{"formula": "HfCl4", "sg": "P2/c", "xc": "r2SCAN with spin-orbit coupling, ΔSCF scaled to measurement", "position of the A absorption band of Bi³⁺ [eV]": 3.77}
{"formula": "lithium scandium bromide (Li₃ScBr₆)", "sg": "C2, no. 5", "xc": "r2SCAN with spin-orbit coupling, ΔSCF scaled to measurement", "position of the A absorption band of Bi³⁺ [eV]": 3.23}
{"formula": "Rb3LuBr6", "sg": "P21/c", "xc": "r2SCAN with spin-orbit coupling, ΔSCF scaled to measurement", "position of the A absorption band of Bi³⁺ [eV]": 3.25}
{"formula": "cesium strontium hydride (CsSrH₃)", "sg": "Pm3̄m, no. 221", "case": "ion: Bi3+", "xc": "r2SCAN with spin-orbit coupling, ΔSCF scaled to measurement", "position of the A absorption band of Bi³⁺ [eV]": 2.64}